Computed values

According to r²SCAN, IrSn4 (Ccce) (-2.4% biaxial strain in the (010) plane) has an elastic strain energy of 14.17 meV atom⁻¹ and an average of the two in-plane principal stresses (tension taken as positive) of -4.241 GPa.
At the SevenNet-0+D3(BJ) (machine-learned potential) level, AlIn2Se3 (No. 1) (+2.4% uniaxial strain along [010]) shows an elastic strain energy of 2.825 meV atom⁻¹ and a uniaxial stress (tension positive) of 1.328 GPa.
At the MACE-MPA-0 (machine-learned potential) level, BaMgAg2Al (No. 119) (-1% uniaxial strain along [110]) shows an elastic strain energy of 0.242 meV atom⁻¹ and a uniaxial stress (tension positive) of -0.308 GPa.
According to PET-OMat-S (machine-learned potential), ordered Hf0.75Ti0.25Fe2 (No. 160) (+1.5% biaxial strain in the (10-10) plane, other dimensions held) has an elastic strain energy of 5.541 meV atom⁻¹ and an average of the two in-plane principal stresses (tension taken as positive) of 4.537 GPa.
According to PBEsol, ordered Si0.5Ge2.5N4 (No. 6) (+1.8% shear strain between [001] and [010]) has an elastic strain energy of 0.833 meV atom⁻¹ and a shear stress of 1.230 GPa.
At the PET-OMat-S (machine-learned potential) level, Co5In2Ni (No. 160) (+1% biaxial strain in the (10-10) plane) shows an elastic strain energy of 1.364 meV atom⁻¹ and an average of the two in-plane principal stresses (tension taken as positive) of 1.612 GPa.
According to PET-MAD-S 1.6 (machine-learned potential), WIr5 (No. 38) (-1.2% biaxial strain in the (100) plane) has an elastic strain energy of 7.327 meV atom⁻¹ and an average of the two in-plane principal stresses (tension taken as positive) of -7.016 GPa.
According to r2SCAN+D3(BJ), ordered Si0.5Ge0.125Sn0.375 (No. 156) (-0.8% biaxial strain in the (0001) plane) has an elastic strain energy of 1.642 meV atom⁻¹ and an average of the two in-plane principal stresses (tension taken as positive) of -1.304 GPa.
According to LDA, hexagonal-diamond germanium (+4.5% biaxial strain in the (11-20) plane, other dimensions held) has an elastic strain energy of 45.70 meV atom⁻¹ and an average of the two in-plane principal stresses (tension taken as positive) of 6.612 GPa.
At the PET-MAD-S 1.6 (machine-learned potential) level, RhZn2Ga (P21/m) (+1% biaxial strain in the (001) plane, other dimensions held) shows an elastic strain energy of 2.441 meV atom⁻¹ and an average of the two in-plane principal stresses (tension taken as positive) of 2.732 GPa.
According to CHGNet 0.3.0 (machine-learned potential), Sc2Ti6N (Fm-3m) (+3% uniaxial strain along [001], other dimensions held) has an elastic strain energy of 3.987 meV atom⁻¹ and a uniaxial stress (tension positive) of 2.028 GPa.
At the PBEsol+D3(BJ) level, MgHg2S3 (No. 9) (-2.4% uniaxial strain along [010]) shows an elastic strain energy of 1.585 meV atom⁻¹ and a uniaxial stress (tension positive) of -0.922 GPa.